We ran r²SCAN+rVV10 on NaBiSnCl6 (P-31c) and found that its n(Cl 3p) per atom summed over filled states is 5.5 and its centroid of the occupied Cl 3p PDOS (E_VBM = 0) is -2.72 eV. We ran r²SCAN+rVV10 on C9H19ClN2O2S2Si (Pc) and found that its energy above the ground-state hull is 190 meV atom⁻¹, its cohesive energy per atom is 4.27 eV atom⁻¹ and its volumetric mass density is 1.47 g cm⁻³. We ran r²SCAN+rVV10 on CsNiUS3 (Cmcm) and found that its magnitude of the Ni quadrupole coupling constant is 19.2 MHz and its Ni NQR frequency ν_NQR (highest line) is 10.0 MHz. When La2Ni2Ga (Immm) is calculated with r2SCAN, the CIELAB lightness L* is 80, the CIE a* is 1, the b* is 1 and the CIELAB chroma C* is 1. When TiV2Ni9 (P4/mmm) is calculated with r2SCAN, the max. atomic-sphere spin moment m_s is 1.13 μ_B. We ran r2SCAN on La3In2Ga2 (C2/m) and found that its average Bader charge of La is 1.32 e, its average Bader charge of In is -1.08 e and its average Bader charge of Ga is -0.89 e. When BaNiSi3 (Cmcm) is calculated with r2SCAN, the ε_2 at 3 eV excluding the intraband (Drude) term is 15 and the ε_2 at 5 eV excluding the intraband (Drude) term is 10. When CsK4AgP2 (P63/mmc) is calculated with HSE06, the computed band gap E_g is 1.25 eV.